First-principles data

rhombohedral NaBiO3 (0001)/cubic AlAs (110) heterostructure / r2SCAN+rVV10 with HSE06 band edges / valence offset (film less substrate) -2.19 eV / conduction offset (film less substrate) -1.54 eV
K (110) on a CaO (001) (rock salt structure) substrate / r2SCAN+rVV10 with HSE06 band edges / electron barrier 2.23 eV
tetragonal CdGeAs2 (110)/tetragonal AlInP2 (112) [zincblende (110)] heterostructure / r2SCAN+rVV10 with dielectric-dependent hybrid r2SCAN band edges (remark: not checked against measurements) / valence offset (film less substrate) 0.74 eV / conduction offset (film less substrate) -1.18 eV
Pnma Sb2S3(100) on F-43m InP(100) / r2SCAN+rVV10 with HSE06 band edges / valence offset (film less substrate) -0.44 eV / conduction offset (film less substrate) -0.04 eV
Ir3Tc/a-HfSiO4 gate stack / r2SCAN with HSE06 band edges (remark: a learned potential made the glass; doubtful) / hole barrier 3.754 eV
cubic ErMg (110)/orthorhombic InVO4 (011) Schottky contact / r2SCAN+rVV10 with HSE06 band edges (remark: this method failed a lab check: a barrier's change between two metals on one substrate; 4f levels left out) / electron barrier 0.91 eV / hole barrier 3.74 eV
HfSi2 on a Si (110) substrate, with interfacial P / r2SCAN with HSE06 band edges (remark: this method failed its lab check) / electron barrier 0.38 eV / hole barrier 0.74 eV
GaAs/In0.4375Al0.5625As0.5P0.5 on GaAs(001) / HSE06 + SOC / electron barrier from the first layer into the second 0.198 eV / hole barrier from the first layer into the second 0.440 eV / calculated first layer's gap 1.304 eV / calculated second layer's gap 1.943 eV